DFT results

Sb3Te2 [R-3m, #166], (10-11) surface plane, 10.9 Å slab
functional: PBEsol
surface formation energy: 0.4 J/m2

ordered PtSe1.5Te0.5 [Pm, #6]
functional: HSE12s
computed Eg: 0.0 eV